PBEsol run on CrFe₂ScN in P4/mmm finished: DOS near EF (about ±0.4 eV) = 0.935 states/eV per atom, spin polarization near the Fermi level = -10.54 %, largest single-site spin moment (m_max) = 1.056 μ_B
PET-OMat-S+D3(BJ) (machine-learned potential) run on Bi2OS2 in P4/nmm, +2.25% shear strain between [001] and [100] finished: strain-induced change in total energy = 0.520 meV atom⁻¹, shearing stress = 0.336 GPa
HSE06 run on Hf₂ZrRh in P4/mmm, +1.6% axial strain in the [110] direction (remark: without LO-TO splitting) finished: top zone-centre optical mode = 184 cm⁻¹
HSE06 run on ZnTlAs₃O₆ in R3 finished: average volume per atom = 18.4 A^3/atom
r²SCAN+SOC run on Rb₂GeF₄Br₂ in I4/mmm finished: average volume per atom = 25.0 A^3/atom
PBEsol run on CsPbIrH6 in P3m1 finished: reciprocal of the direction-averaged inverse hole effective mass = 1.641 mₑ, Hill shear modulus = 10.84 GPa, E_VRH = 27.68 GPa, C11 = 48.72 GPa, C12 = 19.73 GPa
MS1 run on MgLa2HfO6 in C2/m finished: formation energy from the elements = -3.51 eV/atom
PBEsol run on PdRh2 in P-3m1 finished: basal-plane resistivity scaling figure of merit (ρ0λ) = 3.964 10⁻¹⁶ Ω m², ρ0λ along c = 5.120 10⁻¹⁶ Ω m²
WC run on ScIrRh₆ in Fm3̄m finished: DOS near EF (about ±0.2 eV) = 0.912 states/eV per atom
rVV10 run on SnNbS3Se in P3m1 finished: average volume per atom = 22.6 A^3/atom
MS0 run on Sc4As3Se in Cmmm (remark: doubtful: it includes the strain energy of another functional's geometry) finished: formation energy from the elements = -1.57 eV/atom
r²SCAN run on Rb4AuBr3 in Cmmm finished: cell parameter a = 9.828 Å, lattice parameter b = 13.88 Å, lattice parameter c = 4.896 Å, D_calc = 3.872 g cm⁻³, mean nearest-neighbour distance = 3.462 Å